First-principles data

K6MnO4 (space group P63mc) | PET-OMat-S (machine-learned potential) | lowest optical phonon at the zone centre (negative if imaginary) 65.09 cm⁻¹
SnHfO4 (space group Cmmm, No. 65), fixed SnGeO4 cell | DFT (PBEsol) | lowest optical phonon at the zone centre (negative if imaginary) -161.2 cm⁻¹
ordered TiSi0.5Ge0.5 (space group C2/m, No. 12), (001) in-plane biaxial strain of +2% | DFT (PBEsol) | lowest optical phonon at the zone centre (negative if imaginary) 22.67 cm⁻¹
ordered Ta0.5Nb0.5P (space group Imm2, No. 44) | DFT (LDA) | lowest optical phonon at the zone centre (negative if imaginary) 163.8 cm⁻¹